[r2SCAN+rVV10] vacancy-compensated Sc-doped Hf0.5Zr0.5O2 in the antipolar Pbca structure, 12.5% Sc on cation sites, 3.12% V_O on O sites, ε_xx = ε_yy = +2% referred to the polar phase's (001) plane, this phase's own lowest-energy orientation, one SQS realization, Hf14Zr14Sc4O62: effective coordination number of O = 3.4, average bond length l_av of O = 2.142 Å
[transition-state theory on rev-vdW-DF2//r2SCAN+rVV10] Si0.5Ge0.5(100)(2×1) with two H per dimer (one on each atom), etch step H2O2(g) → H2O (near the surface, with no covalent bond to it) + O (on the site's neighbour Si and a further Si), with the surface's Si-Si parted (the first reaction of H2O2 near the Ge-Si back bond of (*Ge)(*Si)(*SiH)GeH), near the site: one Si that starts bonded to Si at 2.34, Si at 2.36, Si at 2.39 and Ge at 2.40 Å, 1.22 nm² cell (remark: r2SCAN+rVV10 missed its lab check on barriers; another bond may react more easily; one random arrangement of the alloy): log10 of the rate of passage through the TS in s⁻¹ per free site from the gas-phase reactant at 1 Torr and 25 °C = -2.9, log10 of the rate of passage through the TS in s⁻¹ per free site from the gas-phase reactant at 1 Torr and 250 °C = -0.7, log10 of the rate of passage through the TS in s⁻¹ per free site from the gas-phase reactant at 1 Torr and 600 °C = 0.6, log10 of the rate constant in s⁻¹ for passage from the adsorbed state through the TS at 25 °C = 3.0, log10 of the rate constant in s⁻¹ for passage from the adsorbed state through the TS at 250 °C = 6.7, log10 of the rate constant in s⁻¹ for passage from the adsorbed state through the TS at 600 °C = 8.8
[DD-r2SCAN] 3C-SiC [F-43m], Mo on Si's site, net spin 1 μB at charge +1 and 2 μB at charge 0 (remark: such values missed their lab check): Franck–Condon relaxation energy in charge state +1 after a vertical transition from charge state 0 = 0.33 eV, HR factor, q = +1, starting at the q = 0 geometry = 3.9, effective phonon energy at charge +1, +1/0 configuration coordinate = 78 meV, Franck–Condon relaxation energy in charge state 0 after a vertical transition from charge state +1 = 0.33 eV, HR factor, q = 0, starting at the q = +1 geometry = 3.9, effective phonon energy at charge 0, +1/0 configuration coordinate = 78 meV
[r2SCAN+rVV10] layered hexagonal (held flat) GaN with Ca on 4.17% of the cation sites and Sn on 4.17% of the cation sites, stress-free, one quasi-random Ga44Ca2Sn2N48 cell (remark: not checked against measurements): energy relative to the wurtzite phase = 441.2 meV per formula unit
[harmonic transition-state theory on rev-vdW-DF2] the reaction AlH(CH3)2* → Al(CH3)2* + H* on Al/Cu-terminated θ-CuAl2(101) (remark: this method missed its lab check on barriers; it probably has a faster way to split): lg(k_fwd/s⁻¹) at 200 °C = 12.5, lg(k_fwd/s⁻¹) at 300 °C = 12.7, lg(k_fwd/s⁻¹) at 400 °C = 12.9, log₁₀(k_−1/s⁻¹), reverse step, per site with θ = 1 for each reacting adsorbate, T = 300 °C = 10.9, log10 of the probability of reaction per surface impingement from the gas at 300 °C = 0.0
[r²SCAN] S at the Ru(0001)/TiN(111) coincidence interface with N-terminated TiN, one solute atom per 1.01 nm², with TiN strained 0.3% and 0.3% to fit a 16:13 surface-cell match at 13.9° rotation (remark: not checked against measurements; an idealized interface, with no sites tried inside the TiN): solute binding energy at the most stable site relative to a substitutional site in bulk Ru, negative if bound = -1.88 eV
[LC-ωPBE-D3(BJ)/SMD//B3LYP-D4] aqueous-phase oxidation of GeH2(SiH3)-SiH3 (a cluster representing SiGe) at the Ge-Si bond by the HO2⁻ ion, 1 M etchant, +4 explicit H2O, multi-step oxidation (remark: this method missed its lab check; ωB97M-V's barriers for Ge and SiGe are far above those from measured etch rates): ΔG‡ at 25 °C (maximum rise in G from the reactants or any prior minimum) = 74.1 kJ/mol, log10 of the reaction rate per bond in 1/s from the Eyring equation at 25 °C with 1 M etchant = -0.2
[RPBE//rev-vdW-DF2] SiClI3(ads) → SiI3(ads) + Cl(ads) on hexagonal MoSi2(10-11) (Si termination) (remark: not checked against measurements; the surface itself rearranges; an adsorbate has partly split): reaction energy with each species adsorbed separately = -0.62 eV
[r2SCAN on HSE06 geometries] argutite (germanium dioxide), yttrium-on-germanium substitution (Y_{Ge}), charge 0, spin 1/2, about Cs symmetry, nucleus: Ge with 6 O at 1.79 to 1.93 Å, 1.93 Å from the atom with the most spin (remark: the isotropic part lacks core polarization): isotropic component of the germanium-73 hyperfine tensor = 7.06 MHz, uniaxial part (A∥ − A_iso)/2 of the Ge-73 hyperfine tensor = 0.19 MHz
[DFT-LDA] monolayer of SnS-type GeS containing an uncharged 180° domain wall, at -2% strain along the armchair axis with the other axis held, started between two rows, two walls per 6 cells (remark: not checked against measurements; the wall may be at a saddle, and functionals differ widely): wall line energy γ_DW (negative values indicate a preference for stripes) = 34.93 meV/Å, maximum polar displacement within a domain as a fraction of the single-domain value = 0.41
[ωB97M-V/SMD//B3LYP-D4 with no outer waters] the aqueous equilibrium [Ge(C2H4NO2)(OH)5]²⁻ + C2H5NO2 ⇌ [Ge(C2H4NO2)2(OH)4]²⁻ + H2O, ligand, in any protonation state: glycinate (remark: not checked against measurements, and ωB97M-V/SMD's mean absolute error on binding constants is 9.3 log units): log10(K_eq) at T = 25 °C = 1.8, standard Gibbs energy of reaction (Δ_rG°) at 25 °C = -10.4 kJ/mol
[rev-vdW-DF2 on r2SCAN+rVV10 geometries] vitreous GeSe2, reaction Ge-Se + H2O → Ge-OH + H-Se of one molecule with one Ge-Se bond, at one 2.4 Å bond picked for a low product, with the attacked Ge bonded to 4 Se, and the leaving Se to 1 Se and 1 Ge at an angle of 108° to the bond (remark: the same calculation in r2SCAN+rVV10 missed its lab check on reaction energies; a learned potential made the glass): energy of the product minus that of the free molecule plus the empty glass = -0.16 eV